With r²SCAN, we obtain for the (111) surface of TiSbTe (space group P4/nmm) a workfunction of 4.25 eV. With r2SCAN+rVV10, we obtain for the (001) facet of CsC5 (space group #65) a workfunction of 2.34 eV.